Computed values

We ran HSE06 + spin-orbit coupling on conduction electrons in MgCa₂AsP (space group Cmc2₁) and found that its Seebeck coefficient at 300 K (doping 1e+18 per cm³) is -410 μV/K, its Seebeck coefficient at 300 K (doping 1e+19 per cm³) is -218 μV/K, its Seebeck coefficient at 300 K (doping 1e+20 per cm³) is -71 μV/K and its Seebeck coefficient at 300 K (doping 1e+21 per cm³) is -39 μV/K.
When conduction electrons in Rh₂CaO₄ (space group Fd3̄m) is calculated with r2SCAN + spin-orbit coupling, the Seebeck coefficient at 300 K (doping 1e+18 per cm³) is -655 μV/K, the Seebeck coefficient at 300 K (doping 1e+19 per cm³) is -457 μV/K, the Seebeck coefficient at 300 K (doping 1e+20 per cm³) is -263 μV/K and the Seebeck coefficient at 300 K (doping 1e+21 per cm³) is -100 μV/K.
We ran r2SCAN + spin-orbit coupling on holes in the valence band of TaAlBaO₅ (space group C2/c) and found that its Seebeck coefficient at 300 K (doping 1e+18 per cm³) is 708 μV/K, its Seebeck coefficient at 300 K (doping 1e+19 per cm³) is 510 μV/K, its Seebeck coefficient at 300 K (doping 1e+20 per cm³) is 315 μV/K and its Seebeck coefficient at 300 K (doping 1e+21 per cm³) is 137 μV/K.
When conduction electrons in TaSe₃ (space group P2₁/m) is calculated with HSE06 + spin-orbit coupling, the Seebeck coefficient at 300 K (doping 1e+18 per cm³) is 38 μV/K, the Seebeck coefficient at 300 K (doping 1e+19 per cm³) is 26 μV/K, the Seebeck coefficient at 300 K (doping 1e+20 per cm³) is -58 μV/K and the Seebeck coefficient at 300 K (doping 1e+21 per cm³) is -6 μV/K.
When holes in the valence band of B1 YN is calculated with r2SCAN + spin-orbit coupling (remark: The undoped crystal's own electrons and holes change the coefficient by 10 μV/K or more up to 10¹⁸ per cm³ at 600 K and up to 10¹⁹ at 900 K, and the second set's often at heavier doping and lower temperature too. Those values, of which some even have their sign reversed, hang on the gap, and on giving electrons and holes the same relaxation time. r2SCAN usually makes a gap too narrow. HSE06 gives these bands a gap of 1.07 eV), the Seebeck coefficient at 300 K (doping 1e+18 per cm³) is 510 μV/K, the Seebeck coefficient at 300 K (doping 1e+19 per cm³) is 316 μV/K, the Seebeck coefficient at 300 K (doping 1e+20 per cm³) is 149 μV/K and the Seebeck coefficient at 300 K (doping 1e+21 per cm³) is 45 μV/K.
We ran HSE06 + spin-orbit coupling on holes in Mg2Al2Te2Se3 (space group P-3m1) and found that its Seebeck coefficient at 300 K (doping 1e+18 per cm³) is 462 μV/K, its Seebeck coefficient at 300 K (doping 1e+19 per cm³) is 268 μV/K, its Seebeck coefficient at 300 K (doping 1e+20 per cm³) is 115 μV/K and its Seebeck coefficient at 300 K (doping 1e+21 per cm³) is 64 μV/K.
When holes in Sr2Ca2Bi2O (space group I4/mmm) is calculated with r2SCAN + spin-orbit coupling (remark: The undoped crystal's own electrons and holes change the coefficient by 10 μV/K or more up to 10¹⁸ per cm³ at 900 K, and the second set's often at heavier doping and lower temperature too. Those values hang on the gap, and on giving electrons and holes the same relaxation time. r2SCAN usually makes a gap too narrow. HSE06 gives these bands a gap of 0.76 eV), the Seebeck coefficient at 300 K (doping 1e+18 per cm³) is 367 μV/K, the Seebeck coefficient at 300 K (doping 1e+19 per cm³) is 189 μV/K and the Seebeck coefficient at 300 K (doping 1e+20 per cm³) is 73 μV/K.
When conduction electrons in tetragonal inverse spinel SnMg₂O₄ is calculated with r2SCAN + spin-orbit coupling, the Seebeck coefficient at 300 K (doping 1e+18 per cm³) is -358 μV/K, the Seebeck coefficient at 300 K (doping 1e+19 per cm³) is -172 μV/K and the Seebeck coefficient at 300 K (doping 1e+20 per cm³) is -49 μV/K.
We ran HSE06 + spin-orbit coupling on holes in the valence band of ZrCu₂TeSe₂ (space group C2/m) and found that its Seebeck coefficient at 300 K (doping 1e+18 per cm³) is 411 μV/K, its Seebeck coefficient at 300 K (doping 1e+19 per cm³) is 221 μV/K and its Seebeck coefficient at 300 K (doping 1e+20 per cm³) is 63 μV/K.
We ran HSE06 + spin-orbit coupling on holes in the valence band of Ag₂BO₂F (space group Cmcm) and found that its Seebeck coefficient at 300 K (doping 1e+18 per cm³) is 672 μV/K, its Seebeck coefficient at 300 K (doping 1e+19 per cm³) is 473 μV/K, its Seebeck coefficient at 300 K (doping 1e+20 per cm³) is 275 μV/K and its Seebeck coefficient at 300 K (doping 1e+21 per cm³) is 89 μV/K.
We ran r2SCAN + spin-orbit coupling on holes in the valence band of AlScO₃ (space group P2₁/m) and found that its Seebeck coefficient at 300 K (doping 1e+18 per cm³) is 756 μV/K, its Seebeck coefficient at 300 K (doping 1e+19 per cm³) is 558 μV/K, its Seebeck coefficient at 300 K (doping 1e+20 per cm³) is 361 μV/K and its Seebeck coefficient at 300 K (doping 1e+21 per cm³) is 175 μV/K.
When holes in the valence band of Tl₂TeCl₆ (space group Fm3̄m) is calculated with HSE06 + spin-orbit coupling, the Seebeck coefficient at 300 K (doping 1e+18 per cm³) is 735 μV/K, the Seebeck coefficient at 300 K (doping 1e+19 per cm³) is 536 μV/K, the Seebeck coefficient at 300 K (doping 1e+20 per cm³) is 337 μV/K and the Seebeck coefficient at 300 K (doping 1e+21 per cm³) is 135 μV/K.
When holes in the valence band of In₂Ge₂O₇ (space group Fd3̄m) is calculated with HSE06 + spin-orbit coupling, the Seebeck coefficient at 300 K (doping 1e+18 per cm³) is 806 μV/K, the Seebeck coefficient at 300 K (doping 1e+19 per cm³) is 608 μV/K, the Seebeck coefficient at 300 K (doping 1e+20 per cm³) is 410 μV/K and the Seebeck coefficient at 300 K (doping 1e+21 per cm³) is 214 μV/K.
We ran r2SCAN + spin-orbit coupling on holes in the valence band of Al₂CaO₄ (space group P2₁/m) and found that its Seebeck coefficient at 300 K (doping 1e+18 per cm³) is 595 μV/K, its Seebeck coefficient at 300 K (doping 1e+19 per cm³) is 397 μV/K, its Seebeck coefficient at 300 K (doping 1e+20 per cm³) is 200 μV/K and its Seebeck coefficient at 300 K (doping 1e+21 per cm³) is 48 μV/K.
When holes in SrMgNiH4 (space group P213) is calculated with r2SCAN + spin-orbit coupling, the Seebeck coefficient at 300 K (doping 1e+18 per cm³) is 752 μV/K, the Seebeck coefficient at 300 K (doping 1e+19 per cm³) is 554 μV/K, the Seebeck coefficient at 300 K (doping 1e+20 per cm³) is 356 μV/K and the Seebeck coefficient at 300 K (doping 1e+21 per cm³) is 162 μV/K.
When electrons in Yb2CdSb2 (space group Cmc21) is calculated with HSE06 + spin-orbit coupling, the Seebeck coefficient at 300 K (doping 1e+18 per cm³) is -15 μV/K, the Seebeck coefficient at 300 K (doping 1e+19 per cm³) is -18 μV/K and the Seebeck coefficient at 300 K (doping 1e+20 per cm³) is -30 μV/K.
We ran r2SCAN + spin-orbit coupling on electrons in Li2PbO3 (space group C2/c) and found that its Seebeck coefficient at 300 K (doping 1e+18 per cm³) is -378 μV/K, its Seebeck coefficient at 300 K (doping 1e+19 per cm³) is -190 μV/K and its Seebeck coefficient at 300 K (doping 1e+20 per cm³) is -58 μV/K.
We ran r2SCAN + spin-orbit coupling on holes in the valence band of AgLaOS (space group P4/nmm) and found that its Seebeck coefficient at 300 K (doping 1e+18 per cm³) is 556 μV/K, its Seebeck coefficient at 300 K (doping 1e+19 per cm³) is 360 μV/K, its Seebeck coefficient at 300 K (doping 1e+20 per cm³) is 176 μV/K and its Seebeck coefficient at 300 K (doping 1e+21 per cm³) is 51 μV/K.
We ran HSE06 + spin-orbit coupling on conduction electrons in SnBa₃O (space group Imma) and found that its Seebeck coefficient at 300 K (doping 1e+18 per cm³) is -24 μV/K, its Seebeck coefficient at 300 K (doping 1e+19 per cm³) is -132 μV/K, its Seebeck coefficient at 300 K (doping 1e+20 per cm³) is -69 μV/K and its Seebeck coefficient at 300 K (doping 1e+21 per cm³) is -34 μV/K.
We ran HSE06 + spin-orbit coupling on holes in the valence band of Mo₃Ag₂Te₃O₁₆ (space group C2) (remark: The holes are so heavy that they may hop rather than move in bands, which the calculation assumes) and found that its Seebeck coefficient at 300 K (doping 1e+18 per cm³) is 681 μV/K, its Seebeck coefficient at 300 K (doping 1e+19 per cm³) is 483 μV/K, its Seebeck coefficient at 300 K (doping 1e+20 per cm³) is 287 μV/K and its Seebeck coefficient at 300 K (doping 1e+21 per cm³) is 108 μV/K.
We ran HSE06 + spin-orbit coupling on conduction electrons in Ga₃CuAs₂Te₂ (space group P4̄m2) and found that its Seebeck coefficient at 300 K (doping 1e+18 per cm³) is -309 μV/K, its Seebeck coefficient at 300 K (doping 1e+19 per cm³) is -153 μV/K and its Seebeck coefficient at 300 K (doping 1e+20 per cm³) is -53 μV/K.
We ran r2SCAN + spin-orbit coupling on holes in WTeO6 (space group R-3) and found that its Seebeck coefficient at 300 K (doping 1e+18 per cm³) is 738 μV/K, its Seebeck coefficient at 300 K (doping 1e+19 per cm³) is 539 μV/K, its Seebeck coefficient at 300 K (doping 1e+20 per cm³) is 341 μV/K and its Seebeck coefficient at 300 K (doping 1e+21 per cm³) is 149 μV/K.
When holes in the valence band of ScKO₂ (space group R3̄m) is calculated with HSE06 + spin-orbit coupling, the Seebeck coefficient at 300 K (doping 1e+18 per cm³) is 650 μV/K, the Seebeck coefficient at 300 K (doping 1e+19 per cm³) is 453 μV/K, the Seebeck coefficient at 300 K (doping 1e+20 per cm³) is 268 μV/K and the Seebeck coefficient at 300 K (doping 1e+21 per cm³) is 127 μV/K.
When holes in the valence band of ZrCuBiS₄ (space group Imma) is calculated with HSE06 + spin-orbit coupling, the Seebeck coefficient at 300 K (doping 1e+18 per cm³) is 482 μV/K, the Seebeck coefficient at 300 K (doping 1e+19 per cm³) is 293 μV/K, the Seebeck coefficient at 300 K (doping 1e+20 per cm³) is 135 μV/K and the Seebeck coefficient at 300 K (doping 1e+21 per cm³) is 45 μV/K.
When conduction electrons in RhSbP (space group P2₁/c) is calculated with r2SCAN + spin-orbit coupling (remark: The undoped crystal's own electrons and holes change the coefficient by 10 μV/K or more up to 10¹⁹ per cm³ at 600 K and up to 10²⁰ at 900 K, and the second set's often at heavier doping and lower temperature too. Those values, of which some even have their sign reversed, hang on the gap, and on giving electrons and holes the same relaxation time. r2SCAN usually makes a gap too narrow. HSE06 gives these bands a gap of 0.71 eV), the Seebeck coefficient at 300 K (doping 1e+18 per cm³) is -571 μV/K, the Seebeck coefficient at 300 K (doping 1e+19 per cm³) is -375 μV/K, the Seebeck coefficient at 300 K (doping 1e+20 per cm³) is -198 μV/K and the Seebeck coefficient at 300 K (doping 1e+21 per cm³) is -88 μV/K.
When conduction electrons in Y₂GeNbN₅ (space group Cmc2₁) is calculated with HSE06 + spin-orbit coupling, the Seebeck coefficient at 300 K (doping 1e+18 per cm³) is -419 μV/K, the Seebeck coefficient at 300 K (doping 1e+19 per cm³) is -228 μV/K, the Seebeck coefficient at 300 K (doping 1e+20 per cm³) is -79 μV/K and the Seebeck coefficient at 300 K (doping 1e+21 per cm³) is -17 μV/K.
When electrons in NaBr·2H2O (space group P21/c) is calculated with HSE06 + spin-orbit coupling, the Seebeck coefficient at 300 K (doping 1e+18 per cm³) is -383 μV/K, the Seebeck coefficient at 300 K (doping 1e+19 per cm³) is -194 μV/K and the Seebeck coefficient at 300 K (doping 1e+20 per cm³) is -59 μV/K.
When conduction electrons in CrLa₂O₆ (space group C2/c) is calculated with r2SCAN + spin-orbit coupling (remark: The electrons are so heavy that they may hop rather than move in bands, which the calculation assumes), the Seebeck coefficient at 300 K (doping 1e+18 per cm³) is -807 μV/K, the Seebeck coefficient at 300 K (doping 1e+19 per cm³) is -609 μV/K, the Seebeck coefficient at 300 K (doping 1e+20 per cm³) is -411 μV/K and the Seebeck coefficient at 300 K (doping 1e+21 per cm³) is -220 μV/K.
We ran HSE06 + spin-orbit coupling on holes in the valence band of ZnK₂Br₄ (space group P2₁/m) and found that its Seebeck coefficient at 300 K (doping 1e+18 per cm³) is 582 μV/K, its Seebeck coefficient at 300 K (doping 1e+19 per cm³) is 386 μV/K, its Seebeck coefficient at 300 K (doping 1e+20 per cm³) is 201 μV/K and its Seebeck coefficient at 300 K (doping 1e+21 per cm³) is 74 μV/K.
When conduction electrons in ordered ZnTe₀.₅Se₀.₅ (space group I4̄2d) is calculated with HSE06 + spin-orbit coupling, the Seebeck coefficient at 300 K (doping 1e+18 per cm³) is -233 μV/K, the Seebeck coefficient at 300 K (doping 1e+19 per cm³) is -81 μV/K and the Seebeck coefficient at 300 K (doping 1e+20 per cm³) is -22 μV/K.
When conduction electrons in SnCaSeS (space group Pmm2) is calculated with HSE06 + spin-orbit coupling, the Seebeck coefficient at 300 K (doping 1e+18 per cm³) is -237 μV/K, the Seebeck coefficient at 300 K (doping 1e+19 per cm³) is -92 μV/K and the Seebeck coefficient at 300 K (doping 1e+20 per cm³) is -52 μV/K.
When conduction electrons in ordered Sr₀.₅Ca₀.₅O (space group I4₁/amd) is calculated with HSE06 + spin-orbit coupling, the Seebeck coefficient at 300 K (doping 1e+18 per cm³) is -466 μV/K, the Seebeck coefficient at 300 K (doping 1e+19 per cm³) is -278 μV/K, the Seebeck coefficient at 300 K (doping 1e+20 per cm³) is -136 μV/K and the Seebeck coefficient at 300 K (doping 1e+21 per cm³) is -40 μV/K.